Relaxed structures from a DFT study of the reaction N-Ta(NMe2)4* + N2H4 → N-Ta(NMe2)3(NHNH2)* + HNMe2 (co-reactant's ligand exchange; following N-H* + Ta(NMe2)5 → N-Ta(NMe2)4* + HNMe2; the grafted Ta is bonded to one NH of the surface) on β-Si3N4(0001) with 6.0 NH2 and 6.0 NH per nm²

They can include metastable forms, forms that only their symmetry keeps from distorting, and reference structures, such as a clean host or a free molecule. Many lattices were held, and may come from another functional. Learned potentials proposed many of the starting structures, and made any amorphous part.

A slab (8 C, 72 H, 75 N, 45 Si and 1 Ta atoms), relaxed in r2SCAN+rVV10 with the first 60 atoms held:
201
Lattice="13.1581 0 0 -6.5791 11.3953 0 0 0 27.5" pbc="T T F"
H 10.907 0.976 6
H 6.859 1.361 6
H 1.971 1.461 6
H 4.328 4.775 6
H 0.28 5.159 6
H 8.55 5.26 6
H -2.251 8.573 6
H 6.859 8.958 6
H 1.971 9.058 6
H 4.546 1.866 6.36
H -0.657 2.727 6.36
H 9.268 3.005 6.359
H -2.033 5.664 6.36
H 5.922 6.525 6.36
H 2.69 6.803 6.359
H 4.546 9.463 6.36
H -0.657 10.323 6.36
H -3.89 10.602 6.359
N 8.772 0 7.197
Si 10.487 0.212 7.197
Si 7.731 1.378 7.197
Si 1.52 2.207 7.197
N -0.203 2.392 7.197
N 4.609 2.426 7.197
N 8.752 2.779 7.197
N 2.193 3.798 7.197
Si 3.908 4.011 7.197
Si 1.152 5.177 7.197
Si 8.099 6.006 7.197
N -1.97 6.225 7.197
N 6.376 6.19 7.197
N 2.173 6.577 7.197
N -4.386 7.597 7.197
Si -2.672 7.809 7.197
Si 7.731 8.975 7.197
Si 1.52 9.804 7.197
N -0.203 9.989 7.197
N 4.609 10.023 7.197
N -4.406 10.375 7.197
N 4.386 0 8.649
N 10.985 1.02 8.649
N 1.97 1.372 8.649
N 6.782 1.406 8.649
Si 5.059 1.591 8.649
Si -1.152 2.42 8.649
Si 9.251 3.586 8.649
N -2.193 3.798 8.649
N 4.406 4.818 8.649
N 0.203 5.205 8.649
N 8.549 5.171 8.649
Si -1.52 5.39 8.649
Si 5.427 6.218 8.649
Si 2.672 7.384 8.649
N 4.386 7.597 8.649
N -2.173 8.617 8.649
N 1.97 8.969 8.649
N 6.782 9.003 8.649
Si 5.059 9.188 8.649
Si -1.152 10.017 8.649
Si -3.908 11.183 8.649
Si 10.492 0.197 10.1
Si 7.738 1.386 10.105
Si 1.506 2.213 10.096
N -0.216 2.388 10.087
N 4.623 2.414 10.095
N 8.76 2.787 10.087
N 2.195 3.804 10.126
Si 3.916 3.996 10.101
Si 1.166 5.2 10.099
Si 8.08 6.006 10.099
N -1.961 6.212 10.088
N 6.356 6.191 10.096
N 2.176 6.611 10.112
N 8.77 7.594 10.125
Si -2.668 7.793 10.095
Si 7.737 8.984 10.098
Si 1.507 9.797 10.137
N -0.22 9.986 10.095
N 4.611 10.003 10.093
N -4.407 10.388 10.09
N 2.193 11.39 10.144
N 1.948 1.38 11.549
Si -1.161 2.398 11.544
Si 9.257 3.606 11.534
N 0.226 5.227 11.55
N 8.529 5.173 11.549
Si -1.494 5.372 11.535
Si 5.071 9.172 11.547
Si -1.189 10.014 11.534
Si -3.922 11.204 11.544
N 4.367 0.008 11.618
N 10.996 0.991 11.551
N 6.804 1.426 11.565
Si 5.083 1.584 11.555
N -2.184 3.791 11.62
N 4.413 4.794 11.558
Si 5.406 6.205 11.555
Si 2.646 7.421 11.592
N -2.179 8.594 11.551
N 1.92 8.991 11.641
N 6.793 9.008 11.55
N 4.374 7.592 11.655
N 4.562 2.436 12.941
N -0.142 2.454 12.913
N 8.776 2.729 12.906
N -2.031 6.216 12.908
N 6.414 6.212 12.936
N 4.553 10.042 12.912
N -0.21 10.089 12.908
N -4.401 10.316 12.927
Si 10.491 0.223 13.028
Si 7.74 1.382 13.037
Si 1.545 2.22 13.006
Si 3.909 4.015 13.02
Si 1.149 5.163 13.015
Si 8.108 5.996 13.015
N 2.16 6.546 12.984
Si -2.687 7.784 12.994
Si 7.725 8.955 13.01
Si 1.452 9.818 13.147
N 8.777 0.005 13.231
N 2.205 3.806 13.175
N 8.765 7.587 13.175
H 4.124 1.806 13.616
H -0.463 3.17 13.571
H -2.432 5.584 13.6
H 6.068 6.878 13.627
H -3.661 10.309 13.626
H 9.453 2.817 13.657
H 2.917 6.485 13.668
H 4.33 9.426 13.684
H -0.719 10.414 13.721
H 12.052 1.372 14.295
N 11.135 0.962 14.429
N 2.094 1.377 14.414
N 4.36 4.893 14.435
N 0.111 5.035 14.387
N 8.655 5.161 14.429
N -2.175 8.571 14.436
N 6.727 8.916 14.419
H 1.746 0.437 14.549
N 6.919 1.547 14.536
H 6.101 2.146 14.518
H -0.545 5.791 14.532
H 8.27 4.243 14.613
H 5.344 5.087 14.569
H -1.183 8.523 14.647
H 6.152 9.728 14.608
H 1.462 8.118 14.657
N 1.557 9.135 14.741
H 6.739 0.719 15.096
H 10.608 1.45 15.145
H 0.593 4.811 15.247
H 3.758 8.377 15.164
H 2.406 11.322 15.16
H 2.017 1.914 15.27
H 3.934 4.549 15.287
H 8.647 5.726 15.269
H -2.702 8.284 15.252
H 7.197 8.608 15.26
H -1.645 10.199 15.611
H 4.831 0.555 15.806
H 4.213 6.914 16.046
H 3.631 10.936 16.097
C 3.972 7.982 16.157
N 2.65 11.217 16.159
H 8.398 1.607 16.314
C -1.532 11.003 16.329
H 4.885 8.472 16.543
N 9.255 1.183 16.676
H -0.713 6.191 16.702
H 1.048 6.479 16.656
Ta 1.274 9.516 16.831
N 2.847 8.199 17.038
N -0.221 11.014 16.96
H -2.341 10.899 17.075
C 0.132 6.675 17.215
H 6.257 1.716 17.27
N -0.095 8.105 17.341
H -2.193 7.856 17.461
H 9.126 1.097 17.68
C 6.358 0.777 17.841
C -1.356 8.296 18.029
H 3.126 6.397 18.095
H 0.215 6.199 18.205
H -1.566 9.35 18.19
C 3.09 7.484 18.277
H 3.902 10.35 18.316
H 7.264 0.827 18.44
H 5.496 0.742 18.53
H 4.059 7.757 18.726
N 1.842 10.162 18.701
H 2.303 7.68 19.006
H -1.346 7.789 19.007
C 3.186 10.46 19.133
H 9.853 0.092 19.534
H -0.084 10.032 19.544
C 0.957 10.144 19.846
H 3.51 9.792 19.947
H 1.035 11.07 20.441
H 1.204 9.31 20.527

A slab (8 C, 72 H, 75 N, 45 Si and 1 Ta atoms), relaxed in r2SCAN+rVV10 with the first 60 atoms held:
201
Lattice="13.1581 0 0 -6.5791 11.3953 0 0 0 27.5" pbc="T T F"
H 10.907 0.976 6
H 6.859 1.361 6
H 1.971 1.461 6
H 4.328 4.775 6
H 0.28 5.159 6
H 8.55 5.26 6
H -2.251 8.573 6
H 6.859 8.958 6
H 1.971 9.058 6
H 4.546 1.866 6.36
H -0.657 2.727 6.36
H 9.268 3.005 6.359
H -2.033 5.664 6.36
H 5.922 6.525 6.36
H 2.69 6.803 6.359
H 4.546 9.463 6.36
H -0.657 10.323 6.36
H -3.89 10.602 6.359
N 8.772 0 7.197
Si 10.487 0.212 7.197
Si 7.731 1.378 7.197
Si 1.52 2.207 7.197
N -0.203 2.392 7.197
N 4.609 2.426 7.197
N 8.752 2.779 7.197
N 2.193 3.798 7.197
Si 3.908 4.011 7.197
Si 1.152 5.177 7.197
Si 8.099 6.006 7.197
N -1.97 6.225 7.197
N 6.376 6.19 7.197
N 2.173 6.577 7.197
N -4.386 7.597 7.197
Si -2.672 7.809 7.197
Si 7.731 8.975 7.197
Si 1.52 9.804 7.197
N -0.203 9.989 7.197
N 4.609 10.023 7.197
N -4.406 10.375 7.197
N 4.386 0 8.649
N 10.985 1.02 8.649
N 1.97 1.372 8.649
N 6.782 1.406 8.649
Si 5.059 1.591 8.649
Si -1.152 2.42 8.649
Si 9.251 3.586 8.649
N -2.193 3.798 8.649
N 4.406 4.818 8.649
N 0.203 5.205 8.649
N 8.549 5.171 8.649
Si -1.52 5.39 8.649
Si 5.427 6.218 8.649
Si 2.672 7.384 8.649
N 4.386 7.597 8.649
N -2.173 8.617 8.649
N 1.97 8.969 8.649
N 6.782 9.003 8.649
Si 5.059 9.188 8.649
Si -1.152 10.017 8.649
Si -3.908 11.183 8.649
Si 10.491 0.199 10.1
Si 7.738 1.387 10.1
Si 1.505 2.209 10.103
N -0.22 2.391 10.097
N 4.614 2.413 10.092
N 8.759 2.789 10.09
N 2.191 3.801 10.129
Si 3.912 3.998 10.1
Si 1.158 5.192 10.102
Si 8.084 6.007 10.101
N -1.965 6.21 10.092
N 6.36 6.19 10.095
N 2.18 6.595 10.098
N -4.386 7.597 10.131
Si -2.665 7.796 10.099
Si 7.739 8.988 10.1
Si 1.506 9.8 10.115
N -0.218 9.983 10.095
N 4.615 10.008 10.096
N -4.4 10.391 10.093
N 2.192 11.391 10.13
N 6.793 1.422 11.55
Si 9.244 3.6 11.549
Si -1.509 5.38 11.549
N 4.386 -0.001 11.636
N 10.988 0.997 11.554
N 1.947 1.379 11.558
Si 5.075 1.584 11.551
Si -1.166 2.403 11.558
N 10.963 3.794 11.642
N 4.413 4.796 11.554
N 0.213 5.228 11.559
N 8.525 5.171 11.555
Si 5.415 6.202 11.555
Si 2.672 7.405 11.559
N 4.391 7.597 11.647
N -2.164 8.592 11.554
N 1.942 8.971 11.588
N 6.797 9.021 11.554
Si 5.078 9.183 11.555
Si -1.166 10.004 11.553
Si -3.911 11.204 11.551
N -0.164 2.419 12.941
N 4.559 2.441 12.933
N 8.759 2.72 12.926
N -2.046 6.231 12.93
N 6.415 6.217 12.942
N 2.21 6.517 12.943
N -0.172 10.032 12.939
N 4.558 10.046 12.938
N -4.389 10.323 12.93
Si 10.47 0.224 13.016
Si 7.723 1.364 13.011
Si 1.531 2.209 13.026
Si 3.896 4.011 13.011
Si 1.153 5.166 13.013
Si 8.109 6.005 13.017
Si -2.69 7.815 13.01
Si 7.733 8.969 13.01
Si 1.519 9.814 13.063
N 2.19 3.799 13.168
N 8.764 7.595 13.173
N 2.186 11.392 13.167
H 4.144 1.812 13.622
H 9.525 2.648 13.597
H -2.511 5.6 13.586
H 2.995 6.411 13.589
H 6.082 6.904 13.619
H -3.636 10.281 13.617
H -0.52 10.722 13.605
H -0.545 3.005 13.68
H 4.225 9.419 13.666
H -0.591 5.895 14.312
H 1.675 7.948 14.306
N 10.858 1.106 14.439
N 6.737 1.32 14.422
N 2.093 1.38 14.433
N 4.33 4.908 14.419
N 0.176 5.235 14.442
N 8.675 5.17 14.422
N -2.239 8.703 14.415
N 6.746 8.927 14.423
H 1.77 0.427 14.545
H 6.071 2.071 14.547
H 8.369 4.213 14.546
H -1.251 8.883 14.545
N 1.878 8.935 14.534
H 5.309 5.107 14.572
H 6.123 9.708 14.581
H 11.819 1.277 14.707
H 10.345 0.713 15.225
H 0.743 5.597 15.208
H 7.261 1.145 15.271
H 1.94 1.904 15.288
H 3.87 4.607 15.269
H 8.6 5.691 15.287
H -2.66 8.364 15.271
H 7.263 8.705 15.264
H 4.41 7.496 15.399
H 10.597 3.063 15.46
H -0.691 10.671 15.671
H -0.2 3.64 15.893
H -2.135 4.566 15.911
N 10.973 3.602 16.239
N -0.854 3.085 16.45
C 4.631 7.492 16.468
Ta 1.951 9.036 16.522
H 5.621 7.953 16.612
C -0.806 10.554 16.747
H -0.72 6.095 16.801
H 4.727 6.439 16.787
H -0.937 7.853 16.899
H -1.762 10.037 16.939
H 4.905 10.212 16.859
H 11.261 0.57 17.02
H 9.214 1.547 16.973
N 2.882 10.831 17.03
H 1.302 5.096 17.118
N 1.069 7.204 17.053
H 5.67 0.173 17.173
N 3.628 8.197 17.222
H 7.734 0.621 17.323
H 2.798 6.022 17.33
C -0.357 7.016 17.285
N 0.3 9.839 17.333
C 4.304 10.985 17.339
H -0.632 3.237 17.428
C 8.809 0.659 17.483
C 1.734 6.013 17.555
H -0.582 6.903 18.36
H 4.48 10.934 18.426
H 8.984 0.831 18.56
H 1.611 5.904 18.647
C 3.917 8.177 18.637
H 4.935 8.544 18.838
C 0.173 9.771 18.771
H 3.846 7.16 19.055
H -0.804 9.357 19.063
H 3.222 8.819 19.188
H 0.943 9.125 19.205
H 0.263 10.767 19.234

A slab (8 C, 68 H, 73 N, 45 Si and 1 Ta atoms), relaxed in r2SCAN+rVV10 with the first 60 atoms held:
195
Lattice="13.1581 0 0 -6.5791 11.3953 0 0 0 27.5" pbc="T T F"
H 10.907 0.976 6
H 6.859 1.361 6
H 1.971 1.461 6
H 4.328 4.775 6
H 0.28 5.159 6
H 8.55 5.26 6
H -2.251 8.573 6
H 6.859 8.958 6
H 1.971 9.058 6
H 4.546 1.866 6.36
H -0.657 2.727 6.36
H 9.268 3.005 6.359
H -2.033 5.664 6.36
H 5.922 6.525 6.36
H 2.69 6.803 6.359
H 4.546 9.463 6.36
H -0.657 10.323 6.36
H -3.89 10.602 6.359
N 8.772 0 7.197
Si 10.487 0.212 7.197
Si 7.731 1.378 7.197
Si 1.52 2.207 7.197
N -0.203 2.392 7.197
N 4.609 2.426 7.197
N 8.752 2.779 7.197
N 2.193 3.798 7.197
Si 3.908 4.011 7.197
Si 1.152 5.177 7.197
Si 8.099 6.006 7.197
N -1.97 6.225 7.197
N 6.376 6.19 7.197
N 2.173 6.577 7.197
N -4.386 7.597 7.197
Si -2.672 7.809 7.197
Si 7.731 8.975 7.197
Si 1.52 9.804 7.197
N -0.203 9.989 7.197
N 4.609 10.023 7.197
N -4.406 10.375 7.197
N 4.386 0 8.649
N 10.985 1.02 8.649
N 1.97 1.372 8.649
N 6.782 1.406 8.649
Si 5.059 1.591 8.649
Si -1.152 2.42 8.649
Si 9.251 3.586 8.649
N -2.193 3.798 8.649
N 4.406 4.818 8.649
N 0.203 5.205 8.649
N 8.549 5.171 8.649
Si -1.52 5.39 8.649
Si 5.427 6.218 8.649
Si 2.672 7.384 8.649
N 4.386 7.597 8.649
N -2.173 8.617 8.649
N 1.97 8.969 8.649
N 6.782 9.003 8.649
Si 5.059 9.188 8.649
Si -1.152 10.017 8.649
Si -3.908 11.183 8.649
Si 10.49 0.197 10.098
Si 7.739 1.39 10.102
Si 1.506 2.21 10.098
N -0.217 2.389 10.09
N 4.618 2.416 10.092
N 8.764 2.79 10.092
N 2.192 3.802 10.128
Si 3.912 3.998 10.1
Si 1.161 5.195 10.099
Si 8.083 6.006 10.102
N -1.964 6.21 10.091
N 6.357 6.191 10.097
N 2.177 6.603 10.107
N 8.77 7.597 10.13
Si -2.666 7.796 10.098
Si 7.737 8.987 10.099
Si 1.506 9.8 10.122
N -0.219 9.984 10.095
N 4.61 10.004 10.093
N -4.4 10.388 10.092
N 2.192 11.391 10.134
N 10.995 0.993 11.548
Si -1.161 2.4 11.549
N 0.218 5.226 11.549
Si -1.503 5.378 11.547
Si -1.171 10.007 11.548
Si -3.907 11.203 11.546
N 4.386 0.006 11.632
N 1.955 1.377 11.55
N 6.8 1.437 11.555
Si 5.082 1.59 11.553
Si 9.252 3.602 11.552
N -2.187 3.792 11.634
N 4.404 4.802 11.556
N 8.527 5.171 11.554
Si 5.409 6.205 11.556
Si 2.649 7.409 11.581
N -2.17 8.596 11.552
N 1.931 8.981 11.61
N 6.79 9.019 11.553
Si 5.068 9.174 11.551
N 4.374 7.591 11.657
N -0.152 2.419 12.924
N 4.555 2.451 12.931
N 8.772 2.733 12.937
N -2.029 6.234 12.923
N 6.414 6.218 12.939
N -0.187 10.047 12.936
N 4.532 10.031 12.926
N -4.387 10.319 12.926
Si 10.473 0.223 13.009
Si 7.726 1.386 13.025
Si 1.539 2.209 13.011
Si 3.895 4.02 13.014
Si 1.135 5.154 13.014
Si 8.109 6.002 13.017
N 2.154 6.54 12.982
Si -2.689 7.805 13.004
Si 7.734 8.963 13.005
Si 1.499 9.842 13.081
N 8.768 0.021 13.183
N 2.192 3.801 13.175
N 8.765 7.592 13.17
H 4.146 1.816 13.618
H 9.524 2.682 13.625
H -0.491 3.106 13.601
H -2.452 5.601 13.604
H 2.933 6.444 13.637
H 6.078 6.899 13.621
H 4.166 9.397 13.63
H -3.63 10.273 13.608
H -0.554 10.724 13.605
N 10.979 1.083 14.407
N 6.727 1.341 14.412
N 2.098 1.374 14.42
N 4.337 4.92 14.427
N 0.094 5.017 14.381
N 8.669 5.177 14.427
N -2.22 8.668 14.421
N 6.743 8.931 14.417
H 1.794 0.417 14.539
H 11.969 1.291 14.455
H -0.569 5.762 14.539
H 1.706 8.082 14.519
H -1.221 8.774 14.544
H 6.121 9.718 14.547
H 6.041 2.063 14.569
H 8.372 4.219 14.562
H 5.323 5.106 14.556
N 1.832 9.097 14.626
H 10.661 0.614 15.248
H 0.559 4.749 15.237
H 7.096 0.938 15.264
H 2.003 1.899 15.28
H 3.913 4.574 15.279
H 8.604 5.712 15.283
H -2.646 8.327 15.274
H 7.244 8.721 15.271
H 4.426 8.851 15.577
H -0.957 10.325 15.604
H 4.557 7.125 15.924
H 1.329 6.605 16.246
H 8.688 1.309 16.436
C 4.443 8.119 16.382
H 5.182 0.399 16.453
Ta 1.817 9.514 16.605
C -0.961 10.793 16.583
H -0.373 6.411 16.716
H 10.38 1.581 16.857
H 5.342 8.319 16.987
C 0.613 6.765 17.054
N 0.378 10.883 17.142
C 9.466 1.052 17.155
N 3.225 8.191 17.168
H -1.647 10.222 17.23
N 3.121 11.006 17.221
N 0.532 8.166 17.419
H 5.174 11.29 17.665
H 0.907 6.126 17.904
H 9.188 1.464 18.136
H 3.538 6.336 18.12
C 4.271 10.831 18.1
H 6.747 1.336 18.163
H -1.397 7.937 18.253
H 4.476 9.784 18.298
C 6.896 0.263 18.367
C 3.339 7.392 18.363
C -0.391 8.296 18.525
H -0.469 9.326 18.862
H 7.805 0.148 18.959
H 2.426 7.449 18.957
H 4.177 7.73 18.996
H -0.533 11.343 18.992
H 4.104 11.333 19.068
H -0.065 7.684 19.383

A slab (8 C, 68 H, 73 N, 45 Si and 1 Ta atoms), relaxed in r2SCAN+rVV10 with the first 60 atoms held:
195
Lattice="13.1581 0 0 -6.5791 11.3953 0 0 0 27.5" pbc="T T F"
H 10.907 0.976 6
H 6.859 1.361 6
H 1.971 1.461 6
H 4.328 4.775 6
H 0.28 5.159 6
H 8.55 5.26 6
H -2.251 8.573 6
H 6.859 8.958 6
H 1.971 9.058 6
H 4.546 1.866 6.36
H -0.657 2.727 6.36
H 9.268 3.005 6.359
H -2.033 5.664 6.36
H 5.922 6.525 6.36
H 2.69 6.803 6.359
H 4.546 9.463 6.36
H -0.657 10.323 6.36
H -3.89 10.602 6.359
N 8.772 0 7.197
Si 10.487 0.212 7.197
Si 7.731 1.378 7.197
Si 1.52 2.207 7.197
N -0.203 2.392 7.197
N 4.609 2.426 7.197
N 8.752 2.779 7.197
N 2.193 3.798 7.197
Si 3.908 4.011 7.197
Si 1.152 5.177 7.197
Si 8.099 6.006 7.197
N -1.97 6.225 7.197
N 6.376 6.19 7.197
N 2.173 6.577 7.197
N -4.386 7.597 7.197
Si -2.672 7.809 7.197
Si 7.731 8.975 7.197
Si 1.52 9.804 7.197
N -0.203 9.989 7.197
N 4.609 10.023 7.197
N -4.406 10.375 7.197
N 4.386 0 8.649
N 10.985 1.02 8.649
N 1.97 1.372 8.649
N 6.782 1.406 8.649
Si 5.059 1.591 8.649
Si -1.152 2.42 8.649
Si 9.251 3.586 8.649
N -2.193 3.798 8.649
N 4.406 4.818 8.649
N 0.203 5.205 8.649
N 8.549 5.171 8.649
Si -1.52 5.39 8.649
Si 5.427 6.218 8.649
Si 2.672 7.384 8.649
N 4.386 7.597 8.649
N -2.173 8.617 8.649
N 1.97 8.969 8.649
N 6.782 9.003 8.649
Si 5.059 9.188 8.649
Si -1.152 10.017 8.649
Si -3.908 11.183 8.649
Si 10.491 0.199 10.101
Si 7.74 1.389 10.099
Si 1.505 2.209 10.101
N -0.219 2.389 10.095
N 4.616 2.415 10.092
N 8.762 2.79 10.092
N 2.192 3.8 10.128
Si 3.912 3.998 10.099
Si 1.159 5.191 10.1
Si 8.084 6.006 10.102
N -1.964 6.211 10.092
N 6.358 6.191 10.096
N 2.18 6.596 10.101
N -4.387 7.597 10.129
Si -2.666 7.796 10.099
Si 7.738 8.988 10.1
Si 1.507 9.8 10.115
N -0.218 9.985 10.094
N 4.613 10.006 10.097
N -4.4 10.389 10.092
N 2.193 11.392 10.132
Si -1.168 10.006 11.549
Si -3.91 11.203 11.549
N 4.386 0.003 11.635
N 10.99 0.996 11.554
N 1.951 1.377 11.553
N 6.796 1.425 11.55
Si 5.077 1.588 11.55
Si -1.162 2.401 11.558
Si 9.251 3.601 11.551
N -2.189 3.794 11.64
N 4.408 4.801 11.554
N 0.215 5.221 11.551
N 8.529 5.171 11.553
Si -1.505 5.381 11.55
Si 5.414 6.204 11.558
Si 2.662 7.403 11.568
N -2.167 8.598 11.551
N 1.939 8.974 11.592
N 6.793 9.02 11.553
Si 5.073 9.182 11.558
N 4.383 7.595 11.658
N -0.161 2.409 12.942
N 4.562 2.448 12.932
N 8.766 2.725 12.931
N -2.024 6.243 12.927
N 6.42 6.215 12.94
N -0.176 10.041 12.936
N 4.553 10.048 12.94
N -4.391 10.322 12.929
Si 10.468 0.23 13.018
Si 7.727 1.374 13.011
Si 1.534 2.206 13.018
Si 3.894 4.016 13.011
Si 1.137 5.154 13.014
Si 8.116 6.003 13.018
N 2.174 6.524 12.957
Si -2.685 7.815 13.008
Si 7.734 8.966 13.006
Si 1.513 9.823 13.061
N 8.765 0.003 13.175
N 2.19 3.797 13.171
N 8.768 7.595 13.172
H 4.142 1.815 13.615
H 9.523 2.669 13.615
H -0.504 3.079 13.632
H -2.434 5.611 13.617
H 2.953 6.422 13.612
H 6.087 6.898 13.62
H -3.631 10.27 13.609
H -0.524 10.736 13.597
H 4.216 9.419 13.665
H 1.641 7.965 14.331
N 10.877 1.124 14.429
N 6.733 1.33 14.417
N 2.115 1.378 14.421
N 4.328 4.918 14.417
N 0.121 5.083 14.405
N 8.681 5.175 14.424
N -2.239 8.707 14.414
N 6.746 8.921 14.421
H 6.069 2.084 14.537
H -0.528 5.853 14.511
H -1.25 8.883 14.541
N 1.851 8.954 14.544
H 1.811 0.423 14.556
H 11.853 1.31 14.615
H 8.387 4.218 14.562
H 5.308 5.118 14.566
H 6.117 9.699 14.574
H 10.405 0.741 15.242
H 7.255 1.157 15.268
H 2.057 1.912 15.278
H 3.871 4.619 15.269
H 0.643 4.952 15.262
H 8.635 5.709 15.282
H -2.654 8.356 15.268
H 7.265 8.703 15.263
H 4.359 7.623 15.389
H -0.794 10.713 15.627
C 4.573 7.59 16.459
Ta 1.876 9.096 16.527
H 5.553 8.065 16.624
H -0.817 6.224 16.749
H 4.684 6.53 16.746
C -0.9 10.62 16.705
H 9.134 1.6 16.901
H -1.849 10.098 16.914
H 4.834 10.26 16.946
H -1.017 7.968 16.999
H 5.568 0.248 17.108
H 11.193 0.618 17.084
H 1.165 5.184 17.113
N 0.983 7.295 17.077
N 2.812 10.894 17.055
H 2.698 6.067 17.217
N 3.551 8.251 17.23
H 7.663 0.688 17.306
C -0.441 7.097 17.306
N 0.219 9.933 17.301
C 4.222 11.037 17.404
C 8.739 0.735 17.461
C 1.653 6.085 17.52
H -0.655 6.898 18.371
H 8.918 0.956 18.528
H 4.372 10.999 18.496
H 1.607 5.967 18.617
C 3.836 8.189 18.643
C 0.09 9.893 18.74
H 4.832 8.6 18.867
H 3.819 7.153 19.016
H -0.872 9.449 19.041
H 3.106 8.767 19.219
H 0.882 9.285 19.192
H 0.142 10.901 19.182

A slab (6 C, 65 H, 74 N, 45 Si and 1 Ta atoms), relaxed in r2SCAN+rVV10 with the first 60 atoms held:
191
Lattice="13.1581 0 0 -6.5791 11.3953 0 0 0 27.5" pbc="T T F"
H 10.907 0.976 6
H 6.859 1.361 6
H 1.971 1.461 6
H 4.328 4.775 6
H 0.28 5.159 6
H 8.55 5.26 6
H -2.251 8.573 6
H 6.859 8.958 6
H 1.971 9.058 6
H 4.546 1.866 6.36
H -0.657 2.727 6.36
H 9.268 3.005 6.359
H -2.033 5.664 6.36
H 5.922 6.525 6.36
H 2.69 6.803 6.359
H 4.546 9.463 6.36
H -0.657 10.323 6.36
H -3.89 10.602 6.359
N 8.772 0 7.197
Si 10.487 0.212 7.197
Si 7.731 1.378 7.197
Si 1.52 2.207 7.197
N -0.203 2.392 7.197
N 4.609 2.426 7.197
N 8.752 2.779 7.197
N 2.193 3.798 7.197
Si 3.908 4.011 7.197
Si 1.152 5.177 7.197
Si 8.099 6.006 7.197
N -1.97 6.225 7.197
N 6.376 6.19 7.197
N 2.173 6.577 7.197
N -4.386 7.597 7.197
Si -2.672 7.809 7.197
Si 7.731 8.975 7.197
Si 1.52 9.804 7.197
N -0.203 9.989 7.197
N 4.609 10.023 7.197
N -4.406 10.375 7.197
N 4.386 0 8.649
N 10.985 1.02 8.649
N 1.97 1.372 8.649
N 6.782 1.406 8.649
Si 5.059 1.591 8.649
Si -1.152 2.42 8.649
Si 9.251 3.586 8.649
N -2.193 3.798 8.649
N 4.406 4.818 8.649
N 0.203 5.205 8.649
N 8.549 5.171 8.649
Si -1.52 5.39 8.649
Si 5.427 6.218 8.649
Si 2.672 7.384 8.649
N 4.386 7.597 8.649
N -2.173 8.617 8.649
N 1.97 8.969 8.649
N 6.782 9.003 8.649
Si 5.059 9.188 8.649
Si -1.152 10.017 8.649
Si -3.908 11.183 8.649
Si 10.491 0.198 10.1
Si 7.738 1.389 10.102
Si 1.505 2.208 10.1
N -0.218 2.391 10.091
N 4.613 2.414 10.089
N 8.762 2.789 10.092
N 2.192 3.799 10.131
Si 3.913 3.998 10.099
Si 1.16 5.192 10.098
Si 8.086 6.006 10.102
N -1.963 6.213 10.092
N 6.36 6.19 10.094
N 2.182 6.595 10.099
N -4.386 7.598 10.133
Si -2.664 7.799 10.102
Si 7.736 8.987 10.101
Si 1.505 9.799 10.116
N -0.219 9.987 10.097
N 4.613 10.006 10.096
N -4.402 10.389 10.093
N 2.192 11.392 10.138
Si 5.07 1.584 11.546
N 0.217 5.226 11.547
N 4.381 -0.001 11.637
N 10.996 0.997 11.552
N 1.947 1.374 11.554
N 6.79 1.428 11.552
Si -1.161 2.407 11.552
Si 9.252 3.6 11.551
N -2.188 3.798 11.638
N 4.41 4.8 11.552
N 8.533 5.172 11.553
Si -1.504 5.386 11.551
Si 5.417 6.205 11.554
Si 2.662 7.401 11.566
N -2.166 8.6 11.557
N 1.936 8.969 11.589
N 6.791 9.017 11.556
Si 5.071 9.18 11.557
Si -1.165 10.009 11.557
Si -3.915 11.197 11.553
N 4.383 7.593 11.653
N -0.157 2.425 12.932
N 4.532 2.44 12.92
N 8.772 2.718 12.927
N -2.022 6.248 12.93
N 6.427 6.221 12.932
N -0.172 10.047 12.945
N 4.544 10.042 12.938
N -4.403 10.319 12.936
Si 10.474 0.23 13.014
Si 7.712 1.379 13.019
Si 1.535 2.207 13.016
Si 3.894 4.018 13.008
Si 1.137 5.154 13.01
Si 8.121 6.003 13.017
N 2.184 6.513 12.956
Si -2.68 7.821 13.017
Si 7.726 8.956 13.014
Si 1.515 9.804 13.07
N 8.765 0.006 13.181
N 2.19 3.798 13.182
N -4.385 7.594 13.181
H 4.103 1.806 13.597
H 9.523 2.673 13.616
H -0.491 3.123 13.601
H -2.431 5.613 13.616
H 2.971 6.403 13.602
H 6.087 6.898 13.617
H 4.168 9.41 13.643
H -3.644 10.271 13.617
H -0.516 10.731 13.621
H 1.825 7.943 14.306
N 10.94 1.128 14.414
N 2.097 1.375 14.422
N 6.698 1.373 14.41
H 5.984 2.092 14.386
N 4.367 4.917 14.405
N 0.098 5.054 14.382
N 8.676 5.167 14.423
N -2.233 8.716 14.427
N 6.722 8.887 14.42
H 11.923 1.357 14.488
H 5.355 5.111 14.502
H -0.533 5.828 14.544
H -1.249 8.923 14.548
N 1.919 8.943 14.527
H 1.789 0.421 14.557
H 8.368 4.213 14.555
H 6.074 9.651 14.561
H 8.683 0.035 15.156
H 0.577 4.792 15.232
H 10.576 0.737 15.276
H 7.168 1.376 15.316
H 2.044 1.91 15.279
H 3.972 4.576 15.272
H 8.609 5.699 15.281
H -2.644 8.37 15.284
H 7.227 8.676 15.272
H -0.608 10.938 16.142
N 2.119 11.134 16.133
H 2.138 5.378 16.248
H 4.632 10.336 16.306
Ta 1.844 9.166 16.543
H 3.371 6.573 16.651
H -0.153 5.761 16.892
N 8.389 0.872 16.952
C 2.405 6.17 16.966
N 1.393 7.208 17.009
H 5.6 9.063 17.076
H -1.761 9.98 17.095
C -0.825 10.559 17.143
H 9.252 1.366 17.183
C 4.769 9.769 17.227
H -0.666 7.381 17.381
C 0.138 6.649 17.469
N 3.553 9.063 17.584
N 0.267 9.743 17.645
H 5.565 0.028 17.799
H 8.035 0.497 17.829
H 2.533 5.682 17.948
H 5.073 10.466 18.025
H 0.202 6.327 18.524
H 4.576 7.56 18.675
C 3.765 8.296 18.797
C 0.049 9.361 19.026
H 2.862 7.756 19.084
H -0.908 8.834 19.16
H 0.846 8.704 19.383
H 4.051 8.958 19.628
H 0.021 10.249 19.676
